TaV2C (Cmcm) / r2SCAN / crystallographic density D$_x$: 10.39 g/cm^3 / E$_{hull}$ (compound itself excluded from the hull): 51 meV atom⁻¹ / cohesive energy: 6.64 eV/atom / Fermi-level density of states: 0.36 per eV per atom